First-principles data

According to DFT-HSE06, tungsten on the gallium site near the interface of a-HfO2 on a-InGa3Zn2O8 (d_int = 5.8 Å (in a-InGa3Zn2O8, from interface #1)) (remark: one site in one model; one charge is only metastable; the glass itself may hold the carrier; includes a wider rearrangement of the stack; this method missed its lab check) has a transition level above valence band of amorphous InGa3Zn2O8 (+3/+2) of 2.96 eV.

At the HISS level, missing O atom with N added, near the boundary of amorphous Al2O3 on amorphous InGa3Zn2O8 (d_int = 0.4 Å (in a-Al2O3, from interface #2)) (remark: one site in one model; one charge is only metastable; includes a wider rearrangement of the stack; the same calculation in HSE06 missed its lab check) shows a transition level above valence band of amorphous InGa3Zn2O8 (+1/0) of 4.15 eV.